Computed values

hydroxylated anatase TiO2(001) surface (4.7 terminal OH/nm²), N atom (in C6H18N3O3Ti; bonded to 2 C and Ti; one of 3 alike) of the adsorbed product of the step O-Ti(NMe2)3* + O3 → O-Ti(NMe2)2(NMeCH2-OOOH)* (earlier: Ti(NMe2)4 binds at O-H and loses NMe2 as HNMe2), θ = 0.78 nm⁻² | HSE06 ΔSCF on r²SCAN+rVV10 geometries (remark: not checked against measurements; the real surface's full reconstruction is left out; the product may have lower forms) | ΔE_B(N 1s) relative to N bound to 2 C and Ti in TDMAT vapor: 0.46 eV
4H-silicon carbide, iridium on the silicon site (Ir_Si), 4H polytype, charge -1, spin 1, on the hexagonal site of Si, about Cs symmetry, nucleus: C with 4 Si at 1.88 to 1.90 Å, 4.75 Å from the atom with the most spin | PBEsol on HSE06 geometries (remark: the ground state is unsure) | ¹³C Fermi contact term a: 10.9 MHz | dipolar ¹³C hyperfine coupling constant T (A∥ = a_iso + 2T): 1.08 MHz | ∫(ρ↑ − ρ↓) dV over the atom's Voronoi cell: 0.024 electrons
antipolar orthorhombic Pbca ZrO2 with 1.56% uncompensated O vacancies on the O sites, lattice-matched to the (111) plane of the polar phase at 0% biaxial strain, in its own lowest-energy orientation, Zr32O63 supercell | r²SCAN (remark: not checked against measurements) | calculated bandgap (counting any defect levels): 1.63 eV
HPO4²⁻ binding to [Ti(H2O)6]³⁺ in water to give [Ti(H2PO4)(OH)(H2O)4]⁺ with release of H2O, ligand, in any protonation state: phosphate | ωB97M-V/SMD//B3LYP-D4 with 12 explicit outer waters (remark: this method missed its lab check; the method's mean absolute error on like measurements is 2.5 log units) | log10 of the association constant at 25 °C: 5.5 | ΔG°_rxn(25 °C): -31.3 kJ/mol